Calculated properties

HISS run on In substituting for Hf near the a-HfO₂/a-InGaZn₄O₇ interface, at a depth of 2.0 Å in amorphous HfO₂ from interface 2, 8-fold coordinated by O (remark: one site in one model; includes a wider rearrangement of the stack; involves a charge at which the stack's own anions bond to each other; not converged with the cell's size; the same calculation in HSE06 missed its lab check) finished: +1/0 trap level above the valence band edge of amorphous InGaZn₄O₇ = 1.35 eV